Relaxed structures from a DFT study of the reaction O-SiH2(NEt2)* + H2O → O-SiH2(OH)* + HNEt2 (co-reactant's ligand exchange; following O-H* + SiH2(NEt2)2 → O-SiH2(NEt2)* + HNEt2; the grafted Si is bonded to one O of the surface) on hydroxylated monoclinic HfO2(-111), with 2.3 terminal OH and 2.3 bridging OH per nm²

They can include metastable forms and reference structures, such as a clean host or a free molecule. Learned potentials proposed many of the starting structures, and made any amorphous part.

A slab (C4H23Hf36NO78Si), relaxed in r2SCAN+rVV10 with the first 45 atoms held:
143
Lattice="11.8704 0 0 -4.9449 11.0328 0 0 0 27.5" pbc="T T F"
H 5.751 0.775 6.004
H 0.148 4.439 6
H 6.411 8.122 6.001
O 6.536 0.742 6.556
O 0.933 4.409 6.553
O 7.196 8.091 6.554
H 7.313 2.317 6.789
H 1.708 5.995 6.787
H -3.897 9.674 6.787
O 7.827 3.063 7.194
O 2.221 6.74 7.193
O -3.384 10.418 7.194
O 10.59 0.437 7.717
O 4.985 4.115 7.717
O -0.62 7.793 7.717
O 4.18 0.523 7.891
O -1.425 4.201 7.891
O 4.84 7.878 7.891
O 1.743 1.992 8.309
Hf 9.5 2.307 8.263
O 8.008 5.67 8.308
Hf 3.895 5.984 8.263
O 2.403 9.348 8.307
Hf -1.71 9.662 8.263
Hf 6.26 0.164 8.485
O 8.253 0.694 8.528
Hf 3.756 2.563 8.468
Hf 0.655 3.841 8.484
O 2.648 4.372 8.528
Hf -1.849 6.241 8.467
Hf 6.92 7.519 8.484
O -2.957 8.05 8.527
Hf 4.416 9.918 8.467
Hf 0.508 0.409 8.787
Hf 6.774 4.087 8.787
Hf 1.168 7.764 8.787
O 5.817 2.115 9.188
O 0.213 5.793 9.187
O 6.478 9.47 9.187
O -0.555 2.245 9.378
O 5.71 5.923 9.378
O 0.105 9.6 9.378
O 8.502 3.201 9.728
O 2.897 6.879 9.728
O -2.708 10.556 9.728
O 3.701 2.768 10.433
O -1.906 6.445 10.433
O 4.361 10.12 10.436
O 6.613 0.148 10.793
O 1.008 3.828 10.783
O 7.276 7.507 10.792
O 0.207 0.297 10.94
O 6.468 3.974 10.936
O 0.863 7.66 10.946
Hf 5.494 1.975 11.292
Hf -0.11 5.654 11.292
Hf 6.15 9.332 11.292
Hf -0.269 2.278 11.541
Hf 5.997 5.954 11.545
O 4.221 0.415 11.601
O -1.382 4.087 11.608
O 4.887 7.769 11.616
Hf 0.387 9.641 11.593
O 9.625 1.675 11.678
Hf 8.511 3.489 11.75
O 4.022 5.361 11.677
O -1.587 9.037 11.7
Hf 2.902 7.177 11.751
Hf -2.688 10.859 11.751
Hf 8.358 0.115 11.988
Hf 2.757 3.801 11.977
Hf -2.844 7.462 11.985
O 1.77 1.802 12.343
O 8.031 5.461 12.347
O 2.431 9.151 12.358
O 7.231 1.949 12.512
O 1.631 5.633 12.497
O -3.969 9.311 12.515
O 4.557 3 12.843
O -1.064 6.659 12.845
O 5.215 10.348 12.85
O -0.277 2.539 13.571
O 5.985 6.213 13.578
O 0.394 9.947 13.617
O 8.806 3.515 13.916
O 3.2 7.2 13.918
O -2.402 10.923 13.941
O 2.427 3.677 14.065
O -3.21 7.306 14.076
O 3.098 11.021 14.083
Hf 1.473 1.699 14.492
Hf 7.743 5.35 14.501
Hf 2.109 9.046 14.506
O 0.001 5.055 14.745
Hf -3.61 9.29 14.726
O 5.596 1.401 14.83
Hf 7.592 1.921 14.807
Hf 4.505 3.228 14.8
Hf 1.988 5.606 14.802
Hf -1.109 6.869 14.808
O 6.272 8.747 14.788
Hf 5.156 10.565 14.809
O 0.247 0.093 14.996
Hf -1.258 3.462 15.038
O 6.516 3.774 15.009
Hf 5 7.148 15.032
O 0.903 7.443 15.004
O -1.525 8.896 15.19
Hf -0.636 10.85 15.188
O 9.683 1.566 15.406
O 4.064 5.256 15.417
O 3.26 1.728 15.548
O -2.346 5.321 15.573
O 3.926 9.019 15.565
O 0.421 2.709 16.105
O 6.685 6.38 16.109
O 1.131 10.058 16.112
H 0.938 3.466 16.492
H 7.217 7.093 16.514
H 1.662 10.797 16.508
O 7.394 1.318 16.744
O 1.715 4.997 16.731
O -3.643 8.733 16.72
H 1.491 0.293 17.136
H 8.227 1.276 17.22
H 2.519 4.952 17.254
H -1.247 7.75 17.364
Si -2.304 8.782 17.625
N -1.596 10.438 17.588
H 2.685 1.394 17.759
C 2.264 0.401 17.899
H 5.321 1.319 17.885
H 0.283 9.833 18.275
C -0.508 10.502 18.614
C 4.994 0.865 18.823
H -2.678 8.52 19.04
C 1.601 0.308 19.266
H 4.275 1.528 19.306
H 0.902 1.143 19.353
H -3.909 10.419 19.397
H 5.876 0.808 19.463
H -0.879 10.112 19.57
H 2.314 0.388 20.087

A slab (C4H23Hf36NO78Si), relaxed in r2SCAN+rVV10 with the first 45 atoms held:
143
Lattice="11.8704 0 0 -4.9449 11.0328 0 0 0 27.5" pbc="T T F"
H 5.751 0.775 6.004
H 0.148 4.439 6
H 6.411 8.122 6.001
O 6.536 0.742 6.556
O 0.933 4.409 6.553
O 7.196 8.091 6.554
H 7.313 2.317 6.789
H 1.708 5.995 6.787
H -3.897 9.674 6.787
O 7.827 3.063 7.194
O 2.221 6.74 7.193
O -3.384 10.418 7.194
O 10.59 0.437 7.717
O 4.985 4.115 7.717
O -0.62 7.793 7.717
O 4.18 0.523 7.891
O -1.425 4.201 7.891
O 4.84 7.878 7.891
O 1.743 1.992 8.309
Hf 9.5 2.307 8.263
O 8.008 5.67 8.308
Hf 3.895 5.984 8.263
O 2.403 9.348 8.307
Hf -1.71 9.662 8.263
Hf 6.26 0.164 8.485
O 8.253 0.694 8.528
Hf 3.756 2.563 8.468
Hf 0.655 3.841 8.484
O 2.648 4.372 8.528
Hf -1.849 6.241 8.467
Hf 6.92 7.519 8.484
O -2.957 8.05 8.527
Hf 4.416 9.918 8.467
Hf 0.508 0.409 8.787
Hf 6.774 4.087 8.787
Hf 1.168 7.764 8.787
O 5.817 2.115 9.188
O 0.213 5.793 9.187
O 6.478 9.47 9.187
O -0.555 2.245 9.378
O 5.71 5.923 9.378
O 0.105 9.6 9.378
O 8.502 3.201 9.728
O 2.897 6.879 9.728
O -2.708 10.556 9.728
O 3.7 2.769 10.432
O -1.907 6.445 10.434
O 4.363 10.121 10.436
O 6.614 0.149 10.793
O 1.007 3.828 10.783
O 7.277 7.507 10.793
O 0.207 0.297 10.941
O 6.469 3.974 10.936
O 0.862 7.658 10.946
Hf 5.494 1.976 11.293
Hf -0.112 5.654 11.293
Hf 6.151 9.332 11.293
Hf -0.269 2.278 11.542
Hf 5.997 5.954 11.545
O 4.22 0.416 11.601
O -1.382 4.086 11.611
O 4.887 7.768 11.615
Hf 0.387 9.64 11.586
O 9.626 1.674 11.677
O 4.022 5.362 11.675
Hf 2.903 7.176 11.749
O -1.588 9.036 11.697
Hf 8.511 3.488 11.75
Hf -2.689 10.858 11.751
Hf 8.359 0.116 11.987
Hf 2.757 3.802 11.976
Hf -2.844 7.462 11.99
O 1.769 1.803 12.343
O 8.031 5.459 12.35
O 2.435 9.152 12.352
O 7.232 1.949 12.511
O 1.63 5.633 12.498
O -3.97 9.31 12.519
O 4.555 3.005 12.84
O -1.065 6.657 12.849
O 5.216 10.345 12.853
O -0.282 2.533 13.575
O 5.986 6.215 13.579
O 0.394 9.939 13.606
O 8.805 3.51 13.918
O 3.201 7.198 13.915
O -2.404 10.925 13.94
O 2.427 3.675 14.067
O -3.213 7.305 14.083
O 3.1 11.023 14.083
Hf 1.476 1.7 14.491
Hf 7.744 5.347 14.501
Hf 2.113 9.044 14.495
O 0 5.052 14.749
Hf -3.608 9.293 14.734
O 5.593 1.399 14.8
Hf 7.585 1.92 14.811
Hf 4.505 3.226 14.798
Hf 1.986 5.607 14.804
Hf -1.11 6.867 14.814
O 6.275 8.749 14.804
Hf 5.156 10.566 14.813
O 0.246 0.098 14.995
Hf -1.261 3.458 15.042
O 6.515 3.773 15.011
Hf 4.999 7.147 15.033
O 0.905 7.443 15.01
O -1.52 8.896 15.173
Hf -0.63 10.843 15.176
O 9.667 1.565 15.426
O 4.062 5.258 15.419
O 3.267 1.724 15.55
O -2.348 5.313 15.573
O 3.925 9.017 15.562
O 0.422 2.707 16.107
O 6.685 6.378 16.113
O 1.146 10.071 16.079
H 0.938 3.465 16.494
H 7.215 7.088 16.521
H 1.667 10.815 16.485
O 1.713 5.002 16.734
O -3.62 8.774 16.736
O 7.333 1.323 16.755
H 1.639 0.389 17.039
H 8.153 1.284 17.256
H 2.518 4.96 17.257
H -1.292 7.661 17.296
Si -2.268 8.752 17.623
N -1.529 10.397 17.584
C 2.336 0.375 17.876
H 2.82 1.352 17.889
H 0.806 8.899 18.044
H 5.194 0.363 18.148
C -0.409 10.625 18.56
C 0.396 9.389 18.924
H -2.627 8.459 19.036
C 1.515 0.173 19.144
H -4.093 10.344 19.065
H 0.893 1.059 19.284
H 4.111 0.009 19.478
H -0.201 8.672 19.492
H 1.23 9.691 19.561
H 2.126 0.05 20.039

A slab (C4H23Hf36NO78Si), relaxed in r2SCAN+rVV10 with the first 45 atoms held:
143
Lattice="11.8704 0 0 -4.9449 11.0328 0 0 0 27.5" pbc="T T F"
H 5.751 0.775 6.004
H 0.148 4.439 6
H 6.411 8.122 6.001
O 6.536 0.742 6.556
O 0.933 4.409 6.553
O 7.196 8.091 6.554
H 7.313 2.317 6.789
H 1.708 5.995 6.787
H -3.897 9.674 6.787
O 7.827 3.063 7.194
O 2.221 6.74 7.193
O -3.384 10.418 7.194
O 10.59 0.437 7.717
O 4.985 4.115 7.717
O -0.62 7.793 7.717
O 4.18 0.523 7.891
O -1.425 4.201 7.891
O 4.84 7.878 7.891
O 1.743 1.992 8.309
Hf 9.5 2.307 8.263
O 8.008 5.67 8.308
Hf 3.895 5.984 8.263
O 2.403 9.348 8.307
Hf -1.71 9.662 8.263
Hf 6.26 0.164 8.485
O 8.253 0.694 8.528
Hf 3.756 2.563 8.468
Hf 0.655 3.841 8.484
O 2.648 4.372 8.528
Hf -1.849 6.241 8.467
Hf 6.92 7.519 8.484
O -2.957 8.05 8.527
Hf 4.416 9.918 8.467
Hf 0.508 0.409 8.787
Hf 6.774 4.087 8.787
Hf 1.168 7.764 8.787
O 5.817 2.115 9.188
O 0.213 5.793 9.187
O 6.478 9.47 9.187
O -0.555 2.245 9.378
O 5.71 5.923 9.378
O 0.105 9.6 9.378
O 8.502 3.201 9.728
O 2.897 6.879 9.728
O -2.708 10.556 9.728
O 3.699 2.766 10.43
O -1.908 6.452 10.437
O 4.362 10.123 10.434
O 6.611 0.144 10.788
O 1.008 3.825 10.784
O 7.283 7.504 10.796
O 0.208 0.295 10.942
O 6.474 3.982 10.938
O 0.864 7.66 10.944
Hf 5.493 1.977 11.292
Hf -0.118 5.656 11.299
Hf 6.152 9.33 11.291
Hf -0.267 2.275 11.541
Hf 6 5.961 11.545
O 4.221 0.417 11.619
O -1.382 4.083 11.603
O 4.886 7.77 11.603
Hf 0.391 9.636 11.579
O 9.628 1.671 11.678
Hf 8.513 3.487 11.75
O 4.025 5.367 11.678
O -1.586 9.035 11.7
Hf 2.903 7.179 11.75
Hf -2.692 10.85 11.752
Hf 8.356 0.114 11.984
Hf 2.757 3.806 11.97
Hf -2.833 7.462 12.011
O 1.779 1.793 12.353
O 8.035 5.468 12.367
O 2.434 9.152 12.359
O 7.231 1.946 12.496
O 1.631 5.637 12.496
O -3.975 9.304 12.515
O 4.559 3.021 12.832
O -1.067 6.642 12.86
O 5.203 10.331 12.858
O -0.274 2.537 13.567
O 5.996 6.255 13.583
O 0.387 9.915 13.598
O 8.805 3.489 13.899
O 3.21 7.199 13.915
O -2.398 10.888 13.958
O 2.435 3.687 14.054
O -3.159 7.339 14.133
O 3.089 11.031 14.085
Hf 1.476 1.7 14.501
Hf 7.748 5.351 14.499
Hf 2.095 9.041 14.51
O 5.606 1.445 14.759
Hf 7.595 1.937 14.806
Hf 4.503 3.262 14.789
O 0.012 5.028 14.753
Hf 2.001 5.603 14.804
O 6.267 8.77 14.843
Hf -3.671 9.322 14.767
Hf 5.126 10.579 14.815
Hf -1.088 6.778 14.864
O 0.217 0.119 14.954
Hf -1.263 3.425 15.045
O 6.518 3.799 14.992
Hf 4.993 7.152 15.045
O 0.92 7.417 15.018
Hf -0.6 10.941 15.107
O -1.382 8.881 15.308
O 9.665 1.56 15.427
O 4.072 5.274 15.423
O 3.27 1.764 15.535
O 9.52 5.231 15.553
O 3.912 9.018 15.563
O 0.428 2.693 16.099
O 6.7 6.384 16.113
O 1.121 10.097 16.08
H 0.944 3.446 16.498
H 1.636 10.815 16.525
H 7.241 7.048 16.574
O 7.316 1.385 16.745
O 1.719 4.968 16.718
O -3.452 8.921 16.727
H -1.547 10.516 16.833
H -1.537 7.283 16.936
Si -1.824 8.845 16.984
H 8.098 1.365 17.303
H 2.491 4.946 17.29
H 1.059 7.487 17.692
H 5.401 0.186 18.599
N -1.167 8.954 18.557
C 1.014 7.728 18.755
H 1.57 8.653 18.911
H -2.02 10.828 18.853
H -0.954 6.917 19.015
C -0.437 7.863 19.203
H 1.508 6.921 19.303
C -1.294 10.177 19.345
C 0.004 10.947 19.555
H 4.757 0.831 20.117
H 0.731 10.36 20.119
H -0.483 8.029 20.285
H -1.73 9.917 20.318

A slab (C4H23Hf36NO78Si), relaxed in r2SCAN+rVV10 with the first 45 atoms held:
143
Lattice="11.8704 0 0 -4.9449 11.0328 0 0 0 27.5" pbc="T T F"
H 5.751 0.775 6.004
H 0.148 4.439 6
H 6.411 8.122 6.001
O 6.536 0.742 6.556
O 0.933 4.409 6.553
O 7.196 8.091 6.554
H 7.313 2.317 6.789
H 1.708 5.995 6.787
H -3.897 9.674 6.787
O 7.827 3.063 7.194
O 2.221 6.74 7.193
O -3.384 10.418 7.194
O 10.59 0.437 7.717
O 4.985 4.115 7.717
O -0.62 7.793 7.717
O 4.18 0.523 7.891
O -1.425 4.201 7.891
O 4.84 7.878 7.891
O 1.743 1.992 8.309
Hf 9.5 2.307 8.263
O 8.008 5.67 8.308
Hf 3.895 5.984 8.263
O 2.403 9.348 8.307
Hf -1.71 9.662 8.263
Hf 6.26 0.164 8.485
O 8.253 0.694 8.528
Hf 3.756 2.563 8.468
Hf 0.655 3.841 8.484
O 2.648 4.372 8.528
Hf -1.849 6.241 8.467
Hf 6.92 7.519 8.484
O -2.957 8.05 8.527
Hf 4.416 9.918 8.467
Hf 0.508 0.409 8.787
Hf 6.774 4.087 8.787
Hf 1.168 7.764 8.787
O 5.817 2.116 9.188
O 0.213 5.793 9.187
O 6.478 9.47 9.187
O -0.556 2.245 9.378
O 5.71 5.923 9.378
O 0.104 9.6 9.378
O 8.502 3.201 9.728
O 2.897 6.879 9.728
O -2.708 10.556 9.728
O 3.7 2.768 10.433
O -1.906 6.445 10.433
O 4.361 10.12 10.435
O 6.613 0.148 10.793
O 1.008 3.827 10.783
O 7.276 7.507 10.792
O 0.206 0.297 10.94
O 6.468 3.974 10.936
O 0.863 7.66 10.946
Hf 5.494 1.976 11.292
Hf -0.111 5.654 11.292
Hf 6.15 9.333 11.292
Hf -0.269 2.277 11.541
Hf 5.997 5.953 11.545
O 4.221 0.415 11.602
O -1.382 4.087 11.608
O 4.887 7.768 11.615
Hf 0.387 9.641 11.593
O 9.625 1.675 11.678
Hf 8.511 3.488 11.75
O 4.022 5.361 11.676
O -1.587 9.037 11.7
Hf 2.902 7.177 11.751
Hf -2.687 10.859 11.751
Hf 8.357 0.115 11.988
Hf 2.757 3.801 11.977
Hf -2.845 7.462 11.985
O 1.77 1.801 12.343
O 8.031 5.46 12.347
O 2.431 9.152 12.358
O 7.231 1.948 12.511
O 1.631 5.633 12.497
O -3.969 9.311 12.515
O 4.557 3 12.844
O -1.064 6.659 12.845
O 5.215 10.348 12.849
O -0.278 2.538 13.571
O 5.985 6.213 13.578
O 0.395 9.947 13.617
O 8.806 3.515 13.917
O 3.2 7.2 13.918
O -2.401 10.923 13.942
O 2.427 3.677 14.065
O -3.21 7.306 14.075
O 3.097 11.021 14.084
Hf 1.473 1.699 14.492
Hf 7.743 5.349 14.501
Hf 2.11 9.046 14.506
O 0.001 5.054 14.743
Hf -3.61 9.289 14.727
O 5.596 1.4 14.83
Hf 7.591 1.921 14.808
Hf 4.504 3.229 14.801
Hf 1.986 5.607 14.802
Hf -1.109 6.869 14.807
O 6.272 8.747 14.788
Hf 5.155 10.564 14.809
O 0.247 0.092 14.996
Hf -1.259 3.461 15.038
O 6.516 3.773 15.009
Hf 5 7.147 15.032
O 0.903 7.442 15.003
O -1.525 8.896 15.19
Hf -0.636 10.85 15.189
O 9.683 1.565 15.406
O 4.063 5.256 15.417
O 3.259 1.728 15.548
O -2.346 5.32 15.572
O 3.926 9.019 15.565
O 0.421 2.709 16.105
O 6.685 6.379 16.109
O 1.131 10.056 16.112
H 0.938 3.466 16.492
H 7.218 7.092 16.513
H 1.662 10.794 16.509
O 7.395 1.319 16.744
O 1.71 4.998 16.73
O -3.642 8.73 16.719
H 1.487 0.289 17.138
H 8.228 1.277 17.222
H 2.511 4.962 17.26
H -1.245 7.751 17.365
Si -2.304 8.781 17.625
N -1.597 10.438 17.588
H 2.681 1.394 17.753
C 2.262 0.402 17.898
H 5.32 1.317 17.879
H 0.281 9.833 18.277
C -0.51 10.504 18.614
C 4.994 0.867 18.818
H -2.679 8.519 19.04
C 1.603 0.312 19.268
H 4.275 1.532 19.299
H 0.897 1.141 19.351
H -3.898 10.418 19.408
H 5.875 0.813 19.459
H -0.881 10.118 19.572
H 2.318 0.406 20.086

A slab (C4H25Hf36NO79Si), relaxed in r2SCAN+rVV10 with the first 45 atoms held:
146
Lattice="11.8704 0 0 -4.9449 11.0328 0 0 0 27.5" pbc="T T F"
H 5.751 0.775 6.004
H 0.148 4.439 6
H 6.411 8.122 6.001
O 6.536 0.742 6.556
O 0.933 4.409 6.553
O 7.196 8.091 6.554
H 7.313 2.317 6.789
H 1.708 5.995 6.787
H -3.897 9.674 6.787
O 7.827 3.063 7.194
O 2.221 6.74 7.193
O -3.384 10.418 7.194
O 10.59 0.437 7.717
O 4.985 4.115 7.717
O -0.62 7.793 7.717
O 4.18 0.523 7.891
O -1.425 4.201 7.891
O 4.84 7.878 7.891
O 1.743 1.992 8.309
Hf 9.5 2.307 8.263
O 8.008 5.67 8.308
Hf 3.895 5.984 8.263
O 2.403 9.348 8.307
Hf -1.71 9.662 8.263
Hf 6.26 0.164 8.485
O 8.253 0.694 8.528
Hf 3.756 2.563 8.468
Hf 0.655 3.841 8.484
O 2.648 4.372 8.528
Hf -1.849 6.241 8.467
Hf 6.92 7.519 8.484
O -2.957 8.05 8.527
Hf 4.416 9.918 8.467
Hf 0.508 0.409 8.787
Hf 6.774 4.087 8.787
Hf 1.168 7.764 8.787
O 5.817 2.116 9.188
O 0.213 5.793 9.187
O 6.478 9.47 9.187
O -0.556 2.245 9.378
O 5.71 5.923 9.378
O 0.104 9.6 9.378
O 8.502 3.201 9.728
O 2.897 6.879 9.728
O -2.708 10.556 9.728
O 3.695 2.766 10.43
O -1.901 6.447 10.434
O 4.361 10.119 10.43
O 6.607 0.148 10.786
O 1.014 3.827 10.79
O 7.28 7.505 10.802
O 0.207 0.293 10.939
O 6.468 3.984 10.941
O 0.865 7.659 10.948
Hf 5.494 1.976 11.284
Hf -0.111 5.657 11.294
Hf 6.153 9.329 11.288
Hf -0.269 2.276 11.537
O 4.219 0.411 11.606
O -1.379 4.083 11.592
Hf 5.993 5.964 11.581
O 4.882 7.77 11.599
Hf 0.385 9.64 11.595
O 9.63 1.679 11.674
Hf 8.51 3.497 11.746
O 4.016 5.364 11.689
Hf 2.91 7.185 11.749
O -1.585 9.024 11.704
Hf -2.686 10.84 11.751
Hf 8.359 0.126 11.965
Hf 2.757 3.799 11.976
Hf -2.835 7.448 11.998
O 1.775 1.778 12.345
O 2.426 9.163 12.346
O 8.039 5.469 12.353
O 7.227 1.957 12.491
O 1.634 5.644 12.516
O -3.977 9.304 12.522
O 4.543 2.99 12.828
O 5.21 10.344 12.837
O -1.059 6.609 12.861
O -0.262 2.563 13.569
O 5.992 6.241 13.608
O 0.357 9.917 13.625
O 8.82 3.493 13.891
O 3.233 7.24 13.939
O 8.042 0.024 14.049
O -2.386 10.879 13.968
O 2.387 3.66 14.062
O -3.146 7.34 14.096
Hf 1.49 1.682 14.473
Hf 7.726 5.358 14.492
Hf 2.106 9.067 14.48
Hf -3.67 9.287 14.743
O 5.616 1.406 14.815
Hf 7.602 1.936 14.796
Hf 4.509 3.233 14.777
Hf 2.041 5.629 14.756
O 6.245 8.766 14.829
Hf 5.137 10.599 14.791
O 0.05 5.052 14.902
Hf -1.081 6.816 14.858
O 0.909 7.453 14.936
O 0.232 0.105 14.967
Hf -1.267 3.449 15.034
O 6.528 3.771 14.987
Hf 4.981 7.171 15.163
Hf -0.608 10.913 15.206
O 4.073 5.188 15.269
O 9.688 1.583 15.423
O -1.502 8.911 15.418
O 3.263 1.743 15.537
O -2.346 5.262 15.532
O 3.906 9.119 15.56
O 0.426 2.652 16.124
O 6.752 6.372 16.09
O 1.171 10.075 16.089
H 1.703 10.81 16.493
H 0.967 3.316 16.575
H 7.28 7.051 16.558
O 7.397 1.327 16.733
O -3.572 8.676 16.696
O 2.005 5.51 16.831
H 1.608 0.189 17.003
H -1.2 7.281 16.957
H 8.222 1.302 17.225
H 3.281 6.367 17.212
O 4.053 7.035 17.198
Si -1.99 8.681 17.152
H 1.197 5.811 17.258
H 3.678 7.902 17.398
N -1.42 10.447 17.437
C 2.341 0.26 17.808
H 2.667 1.3 17.821
H 5.374 1.395 18
H 0.432 9.885 18.223
C -0.414 10.496 18.537
H -2.032 8.334 18.614
C 5.004 0.865 18.879
H -3.726 9.942 19.099
C -3.316 10.95 19.11
H 0.802 0.62 19.234
H 4.221 1.461 19.351
H -0.836 10.016 19.426
H 5.836 0.803 19.583
H 2.277 0.019 19.981

A slab (C4H25Hf36NO79Si), relaxed in r2SCAN+rVV10 with the first 45 atoms held:
146
Lattice="11.8704 0 0 -4.9449 11.0328 0 0 0 27.5" pbc="T T F"
H 5.751 0.775 6.004
H 0.148 4.439 6
H 6.411 8.122 6.001
O 6.536 0.742 6.556
O 0.933 4.409 6.553
O 7.196 8.091 6.554
H 7.313 2.317 6.789
H 1.708 5.995 6.787
H -3.897 9.674 6.787
O 7.827 3.063 7.194
O 2.221 6.74 7.193
O -3.384 10.418 7.194
O 10.59 0.437 7.717
O 4.985 4.115 7.717
O -0.62 7.793 7.717
O 4.18 0.523 7.891
O -1.425 4.201 7.891
O 4.84 7.878 7.891
O 1.743 1.992 8.309
Hf 9.5 2.307 8.263
O 8.008 5.67 8.308
Hf 3.895 5.984 8.263
O 2.403 9.348 8.307
Hf -1.71 9.662 8.263
Hf 6.26 0.164 8.485
O 8.253 0.694 8.528
Hf 3.756 2.563 8.468
Hf 0.655 3.841 8.484
O 2.648 4.372 8.528
Hf -1.849 6.241 8.467
Hf 6.92 7.519 8.484
O -2.957 8.05 8.527
Hf 4.416 9.918 8.467
Hf 0.508 0.409 8.787
Hf 6.774 4.087 8.787
Hf 1.168 7.764 8.787
O 5.817 2.116 9.188
O 0.213 5.793 9.187
O 6.478 9.47 9.187
O -0.556 2.245 9.378
O 5.71 5.923 9.378
O 0.104 9.6 9.378
O 8.502 3.201 9.728
O 2.897 6.879 9.728
O -2.708 10.556 9.728
O 3.703 2.764 10.431
O -1.91 6.434 10.43
O 4.357 10.119 10.433
O 6.61 0.146 10.796
O 1.008 3.827 10.789
O 7.275 7.503 10.79
O 0.204 0.297 10.943
O 6.47 3.977 10.936
O 0.866 7.66 10.945
Hf 5.497 1.978 11.291
Hf -0.113 5.653 11.294
Hf 6.148 9.333 11.287
Hf 5.994 5.955 11.539
O 4.226 0.414 11.62
Hf -0.272 2.28 11.569
O -1.381 4.084 11.607
O 4.882 7.769 11.61
Hf 0.386 9.638 11.598
O 9.625 1.673 11.679
O 4.017 5.363 11.665
Hf 2.901 7.178 11.749
O -1.588 9.032 11.68
Hf -2.686 10.848 11.743
Hf 8.52 3.487 11.756
Hf 8.358 0.117 11.982
Hf 2.758 3.804 11.969
Hf -2.835 7.46 11.978
O 1.788 1.792 12.326
O 8.027 5.462 12.354
O 2.426 9.154 12.362
O 7.234 1.953 12.509
O 1.628 5.635 12.509
O -3.975 9.308 12.502
O 4.563 3.012 12.836
O -1.054 6.662 12.834
O 5.202 10.34 12.844
O -0.273 2.532 13.598
O 5.963 6.214 13.577
O 0.353 9.886 13.634
O 8.83 3.502 13.936
O 3.196 7.186 13.915
O -2.379 10.869 13.953
O 2.434 3.683 14.054
O -3.166 7.342 14.065
O 3.092 11.026 14.08
Hf 1.485 1.668 14.448
Hf 7.727 5.351 14.483
Hf 2.1 9.037 14.499
Hf -3.668 9.288 14.722
O 5.614 1.423 14.808
Hf 7.611 1.932 14.802
Hf 4.507 3.246 14.79
O -0.011 5.041 14.754
Hf 1.979 5.597 14.797
Hf -1.1 6.826 14.827
O 6.251 8.743 14.776
Hf 5.133 10.564 14.803
O 0.227 0.078 14.946
O 6.517 3.785 14.999
Hf 4.985 7.141 15.043
O 0.908 7.426 15.007
Hf -1.25 3.441 15.161
Hf -0.606 10.917 15.199
O 9.687 1.543 15.427
O -1.514 8.908 15.408
O 3.279 1.744 15.516
O -2.39 5.331 15.526
O 4.026 5.261 15.456
O 3.918 9.008 15.563
O 0.54 2.598 16.052
O 6.686 6.39 16.096
O 1.173 10.086 16.083
H 1.076 3.309 16.469
H 7.233 7.098 16.501
H 1.701 10.813 16.501
O 7.386 1.365 16.745
O -3.594 8.664 16.674
O 1.624 4.988 16.767
H -1.24 7.271 16.945
H 1.6 0.19 16.973
Si -2.013 8.673 17.139
H 8.206 1.336 17.246
H 2.4 5.002 17.334
O -1.029 4.158 17.37
H -0.11 4.512 17.416
H -1.602 4.94 17.398
N -1.435 10.438 17.422
C 2.329 0.259 17.783
H 2.659 1.297 17.791
H 5.366 1.378 17.997
H 0.411 9.866 18.219
C -0.434 10.481 18.527
H -2.068 8.333 18.604
C 4.987 0.848 18.873
H -3.756 9.955 19.073
C -3.339 10.96 19.082
H 0.783 0.636 19.195
H 4.204 1.446 19.341
H -0.863 10.004 19.415
H 5.815 0.782 19.582
H 2.25 0.028 19.956
